Simulation summary

According to HSE06, the complex formed by a C-on-N substitution and a N antisite on the O site (C<sub>N</sub>–N<sub>O</sub>) in sinoite (Si<sub>2</sub>N<sub>2</sub>O) (charge -1, spin 1/2, about C1 symmetry, nucleus: C with 3 Si at 1.79 to 1.82 Å, part of the defect and with the most spin) has a principal ¹³C hyperfine value (smallest in size) of -6.38 MHz, a principal ¹³C hyperfine value (middle in size) of -6.51 MHz, a principal ¹³C hyperfine value (largest in size) of 186 MHz and a core-polarization part of the isotropic ¹³C hyperfine coupling of -72.7 MHz.
According to HSE06 on r2SCAN+rVV10 geometries, lanthanum substituted on the hafnium site at the 180° domain wall on (010) in ferroelectric Pca2_1 HfO<sub>2</sub> (with the tetragonal pattern kept and the polar layers in register, at -2% biaxial strain across the polar axis, charge -1, defect at (0, 0, 0) of the non-polar parent's cell, one defect per 52 Å² of wall, wall moving with oxygen staying in its cation tetrahedron) (remark: not checked against measurements) has a barrier for the same area of wall without the defect of 0.136 eV.
At the RPBE//r2SCAN+rVV10 level, the etch step *HfF5 + HF(g) → *HfF5-F + H (on 1 O) (HF splitting its H-F bond) on am-HfO<sub>2</sub> with 6.7 F per nm² of surface (at a site where one Hf atom starts bonded to F at 1.89, F at 2.06, F at 2.09, F at 2.15, F at 2.16, O at 1.96 Å, 1.19 nm² cell) (remark: not checked against measurements; one patch of a glass that a learned potential made; one site of one small amorphous model; the surface is metastable, as it has a lower form) shows an activation barrier (from the adsorbed state) of 0.41 eV, a transition-state energy (relative to the separated reactants) of 0.26 eV and a reverse barrier of 0.44 eV.
According to PBEsol, the band of the rock of CH3 bonded to N (mixed with the antisymmetric N-C stretch of CH3 bonded to N; the 4th highest in wavenumber of 4 such; one mode per cell) at the reacting site before the step NMe2* → NMe* + CH3* (earlier: NMe2 is adsorbed alone) on bare (110)-oriented Mo (1.1 nm² cell) (remark: such values missed their lab check in r2SCAN+rVV10) has a harmonic wavenumber of 992 cm-1.
According to r2SCAN+rVV10, cubic rocksalt (B1) GaN with magnesium and germanium substituting 25% and 25% of the cations, respectively (stress-free, one quasi-random Ga24Mg12Ge12N48 cell) has a mean Bader charge of Ga of 1.74 e, a mean Bader charge of Ge of 2.11 e, a mean Bader charge of Mg of 1.72 e and a mean Bader charge of N of -1.82 e.
According to HSE06 on r2SCAN geometries, an H atom (neighbours Zn at 1.74 Å (which has 3 O), In at 2.04 Å (4 O); nearest O at 2.87 and 2.98 Å; H at 2.18 Å) at an O vacancy holding two H (charge +2; as one H on metal and a hydroxyl; the missing O was bonded to 1 In and 2 Zn; nearest metals Zn at 1.7 Å, In at 2.1 Å, Zn at 2.5 Å, In at 3.4 Å and In at 3.5 Å) in a-InZnO (In:Zn = 2:1) (remark: such values missed their lab check, which had only other elements; a learned potential made the glass) has a quadrupole coupling C_Q of ²H of 0.059 MHz and a field-gradient asymmetry η of 0.06.
According to PBEsol on HSE06 geometries, a Nb-on-Ga substitution (Nb<sub>Ga</sub>) in wurtzite GaN (charge 0, spin 1, about C3v symmetry, nucleus: Nb with 4 N at 2.06 to 2.16 Å, part of the defect and with the most spin) (remark: not checked against measurements) has a quadrupole coupling eQVzz/h of ⁹³Nb of -12.7 MHz.
According to optB88-vdW on rev-vdW-DF2 geometries, an ordered monolayer of the phosphonic acid C6H6F9O3P (R-PO(OH)2 → RPO3H* + ½ H2, R = 1H,1H,2H,2H-perfluorohexyl) on Co(0001) (clean surface) (3.81 molecules per nm², 2 per cell) (remark: not checked against measurements) has a reaction energy per molecule (from the uncoated surface and the gas, negative if favourable) of -2.54 eV.